At the r²SCAN level, ZnZrO3 (P63mc) shows a net moment of 0.0 μB per atom.
According to r²SCAN+rVV10, BeAl2Sn2N4 (P21) has a net moment of 0.0 μB per atom.
According to r²SCAN, rocksalt lanthanum monoxide (treated as non-magnetic) has an energy of formation of -3.1 eV per atom.
According to r²SCAN, Co₂Pt (P3̄m1) has a bulk modulus of 236 GPa.
At the r²SCAN level, BaSiF₆ (barium silicofluoride) (R3̄m) shows a bulk modulus of 62 GPa.
According to GGA-PBEsol, ThCr₂Ge₂ (I4/mmm) has a largest atomic moment of 2.32 μB, a magnetisation of 0.00 T, a size of the spin polarisation at Fermi level of 0.00 % and a lead of parallel spins over the best other order of -168 meV per magnetic atom.
At the r²SCAN level, Mn4CoGa (P42/mmc) shows a largest atomic moment of 3.57 μB, a magnetisation of 0.00 T, a size of the spin polarisation at Fermi level of 0.00 % and a lead of parallel spins over the best other order of -180 meV per magnetic atom.
According to r²SCAN+rVV10, Cd₃TeO₅ (Immm) has a volume of 14 Å³ per atom.